First-principles data

Pb3TeO6 (space group #12) by vdW-DF-cx (remark: with spin-orbit coupling) => energy above the convex hull of competing phases 33 meV atom⁻¹
TlCuTe (space group P21/m) by r2SCAN+rVV10 (remark: with spin-orbit coupling) => energy above the convex hull of competing phases 52 meV atom⁻¹